Q: What does r2SCAN+U+rVV10 give for C2H8N2O7V2Zn2 in #4?
A: The me* is 25.00 m0.

Task: estimate the r2SCAN+rVV10 result for C20H12Br2N2 in #2.
Answer: me* 24.00 m0

Task: estimate the r2SCAN+rVV10 result for Ag2HgAuCl6 in #1.
Answer: me* 13.00 m0

Task: estimate the r2SCAN meta-GGA result for Cs2TlTiOF5 in #107.
Answer: me* 47.00 m0

Q: What does r2SCAN+rVV10 give for GeBr2 in #14?
A: The me* is 0.60 m0.

Task: estimate the r2SCAN+U result for CeFeF6 in #225.
Answer: me* 11.00 m0

Q: What does r2SCAN+rVV10 give for NaBBr3 in P21/c?
A: The me* is 0.97 m0.

Q: What does r2SCAN+rVV10 give for K3VTe2Se2 in #42?
A: The me* is 1.30 m0.